First-principles data

Q: What does transition-state theory on ωB97M-V//r²SCAN+rVV10 give for ZrCl4 adsorbed on a full inhibitor layer of aniline (bound by aniline + OH* → C6H6N* + H2O; 4.2 per nm²) on a-HfO2 slab with 6.7 surface OH per nm² (cell footprint 1.19 nm²) (remark: not checked against measurements; one patch of a glass that a learned potential made; with estimated vibrations)?
A: The Arrhenius activation energy of molecular desorption (250 °C) is 0.73 eV, the log10 of the rate constant of molecular desorption in s⁻¹ (150 °C) is 10.1, the log10 of the rate constant of molecular desorption in s⁻¹ (250 °C) is 11.8 and the log10 of the rate constant of molecular desorption in s⁻¹ (350 °C) is 12.9.

Task: estimate the transition-state theory on optB88-vdW//r²SCAN+rVV10 result for (tert-butylimido)tris(dimethylamido)tantalum adsorbed on a full inhibitor layer of aniline (bound by aniline → C6H6N* + ½ H2; 2.7 per nm²), less one molecule per cell, on clean W(110) surface (cell footprint 1.48 nm²) (remark: not checked against measurements; its electronic state is in doubt; with estimated vibrations).
Answer: Arrhenius activation energy of molecular desorption (250 °C) 1.20 eV, log10 of the rate constant of molecular desorption in s⁻¹ (150 °C) 5.5, log10 of the rate constant of molecular desorption in s⁻¹ (250 °C) 8.2 and log10 of the rate constant of molecular desorption in s⁻¹ (350 °C) 10.1

Task: estimate the transition-state theory on ωB97M-V//r²SCAN+rVV10 result for tetrakis(dimethylamido)hafnium adsorbed on a full inhibitor layer of (dimethylamino)dimethyl(octyl)silane (bound by SiMe2(nOct)(NMe2) + H* → SiC10H23* + C2H7N; 2.8 per nm²), less one molecule per cell, on a-SiO2 slab with 4.1 surface OH per nm² (cell footprint 1.45 nm²) (remark: not checked against measurements; a better pose may have been missed; one patch of a glass that a learned potential made; the reference layer relaxed to a lower form; the slab has a lower form; with estimated vibrations).
Answer: Arrhenius activation energy of molecular desorption (250 °C) 0.87 eV, log10 of the rate constant of molecular desorption in s⁻¹ (150 °C) 8.7, log10 of the rate constant of molecular desorption in s⁻¹ (250 °C) 10.7 and log10 of the rate constant of molecular desorption in s⁻¹ (350 °C) 12.0

Q: What does transition-state theory on rev-vdW-DF2//r²SCAN+rVV10 give for tetrakis(dimethylamido)hafnium adsorbed on a full inhibitor layer of aniline (bound by aniline → C6H6N* + ½ H2; 3.3 per nm²) on clean Ru(10-10) surface (cell footprint 0.92 nm²) (remark: not checked against measurements; crowded by its periodic images; its electronic state is in doubt; r2SCAN+rVV10's magnetism here may be an artefact; with estimated vibrations)?
A: The Arrhenius activation energy of molecular desorption (250 °C) is 0.76 eV, the log10 of the rate constant of molecular desorption in s⁻¹ (150 °C) is 10.1, the log10 of the rate constant of molecular desorption in s⁻¹ (250 °C) is 11.8 and the log10 of the rate constant of molecular desorption in s⁻¹ (350 °C) is 13.0.

Q: What does transition-state theory on optB88-vdW//r²SCAN+rVV10 give for bis(N,N'-diisopropylacetamidinato)cobalt adsorbed on bare TiN(100) (1.78 nm² cell) (remark: not checked against measurements; the adsorbed molecule has a nearly broken bond)?
A: The Arrhenius activation energy of molecular desorption (250 °C) is 3.19 eV, the log10 of the rate constant of molecular desorption in s⁻¹ (150 °C) is -14.5, the log10 of the rate constant of molecular desorption in s⁻¹ (250 °C) is -7.2, the log10 of the rate constant of molecular desorption in s⁻¹ (350 °C) is -2.3 and the log10 of the rate constant of molecular desorption in s⁻¹ (450 °C) is 1.3.

Q: What does transition-state theory on r²SCAN+rVV10 give for hydridodimethylaluminium adsorbed on a full inhibitor layer of butanethiol (bound by BuSH → C4H9S* + ½ H2; 6.1 per nm²), less one molecule per cell, on clean Cu(111) surface (cell footprint 1.48 nm²) (remark: not checked against measurements; with estimated vibrations)?
A: The Arrhenius activation energy of molecular desorption (250 °C) is 1.55 eV, the log10 of the prefactor of molecular desorption in s⁻¹ (250 °C) is 16.3, the log10 of the rate constant of molecular desorption in s⁻¹ (150 °C) is -2.1, the log10 of the rate constant of molecular desorption in s⁻¹ (250 °C) is 1.4 and the log10 of the rate constant of molecular desorption in s⁻¹ (350 °C) is 3.8.